At the DFT-r2SCAN level, the point defect V<sub>Pd</sub><sup>×</sup> in PdMg<sub>5</sub> (space group P4/mmm, No. 123) (24-atom host supercell) shows an avg. 1NN radial relaxation around the defect (+ outward, − inward) of -0.028 Å and a largest atomic shift in the host crystal of 0.034 Å.